* tetragonal Ta<sub>4</sub>N<sub>5</sub> (I4/m, tetragonal), antimony incorporated on the nitrogen sublattice, lowest-energy inequivalent site: r2SCAN Bader charge on Sb 0.03 e, magnetic moment on the Sb atom 0 μB, relaxation volume ΔV<sub>rel</sub> 12.8 Å3, d<sub>min</sub>(Sb-N) 2.37 angstrom, d<sub>min</sub>(Sb-Ta) 2.62 angstrom
* Sb atom inserted into amorphous Ta<sub>40</sub>W<sub>35</sub>Si<sub>25</sub>, relaxed from the largest voids, site-averaged: r2SCAN (remark: a learned potential made the glass) Bader charge of Sb at the saddle point of the lowest-barrier hop -0.67 e, Bader volume of Sb at the transition state of the easiest hop 21.2 Å3, magnetic moment of Sb at the saddle point of the lowest-barrier hop 0 μB, d<sub>NN</sub>(Sb) at the saddle point of the lowest-barrier hop 2.56 angstrom
* hexagonal CdSe (P6<sub>3</sub>mc, hexagonal), Sb on Se's site at the I2 stacking fault on (0001), q = -1: r2SCAN (VASP) Bader charge of Sb at the site nearest the fault plane -0.5 e, distance from Sb on the site closest to the fault plane to its nearest Cd neighbor 2.698 angstrom, distance of the Sb atom from its nominal position when occupying the site nearest the fault plane 0.01 angstrom, Q<sub>Bader</sub>(Sb), far from the fault -0.5 e, shortest Sb–Cd bond length far from the fault 2.700 angstrom, distance of the Sb atom from its ideal site in the bulk-like region far from the fault 0.00 angstrom
* Sb atom inserted into amorphous Ti<sub>47</sub>N<sub>33</sub>O<sub>20</sub>, relaxed from the largest voids, site-averaged: r2SCAN (remark: a learned potential made the glass) atoms-in-molecules (AIM) charge on Sb in its relaxed site -1.08 e, Bader atomic volume of Sb in the relaxed resting position 31.3 Å3, local magnetic moment of Sb in the relaxed position 0 μB, nearest-neighbor distance of Sb in the relaxed structure 2.63 angstrom
* zincblende GaSb, complex of a hydrogen interstitial defect and a gallium monovacancy, charge -2, atom: Sb with 1 H at 1.70 Å and 3 Ga at 2.65 to 2.66 Å, 1.7 Å from the defect: r2SCAN ground-state partial charge on antimony from Bader analysis 0.06 e, Δq<sub>Bader</sub>(Sb) relative to the pristine bulk 0.37 e
* Sb atom inserted into amorphous Ru<sub>50</sub>Zr<sub>50</sub>, relaxed from the largest voids, site-averaged: r2SCAN (remark: a learned potential made the glass) atoms-in-molecules (AIM) charge on Sb in its relaxed site -0.79 e, Bader atomic volume of Sb in the relaxed resting position 24.5 Å3, local magnetic moment of Sb in the relaxed position 0 μB, nearest-neighbor distance of Sb in the relaxed structure 2.71 angstrom
* cubic Nb (Im-3m, cubic), vacancy-mediated migration of antimony, occupying the Nb lattice site, associated with a missing Nb atom: r2SCAN Bader charge on Sb at the saddle point -1.14 e, magnetic moment of Sb at the transition state 0 μB, relaxation volume at the saddle point -5.4 Å3, closest Sb-Nb contact in the saddle-point configuration 2.89 angstrom
* Ta4N3 (I4/mmm), Sb migration by the interstitial mechanism, vacancy-ordered rock-salt structure: r2SCAN net atomic charge of Sb from Bader analysis, lowest-energy state -0.79 e, magnetic moment of Sb in the lowest-energy state 0 μB, defect relaxation volume in the ground state 22.6 Å3, d<sub>min</sub>(Sb-Ta) in the lowest-energy configuration 2.51 angstrom, d<sub>min</sub>(Sb-N) in the lowest-energy configuration 3.06 angstrom
* rutile GeO2 (P42/mnm), Sb on Ge's site next to Si on Ge's site, charge +1, atom: Sb with 6 O at 1.95 to 1.96 Å, part of the defect: r2SCAN ground-state partial charge on antimony from Bader analysis 3.13 e